{"compound": "Ni diffusion along the Σ9 (221)[1-10] symmetric tilt grain boundary in fcc Al", "method": "DFT (r2SCAN)", "remark": "this method missed its lab check", "migration energy of the Ni–vacancy pair on Al sites along [1-10] [eV]": 0.73, "migration energy of the Ni–vacancy pair on Al sites along [11-4] [eV]": 0.87, "migration energy of the Ni interstitial or interstitialcy along [1-10] [eV]": 0.74, "migration energy of the Ni interstitial or interstitialcy along [11-4] [eV]": 1.53}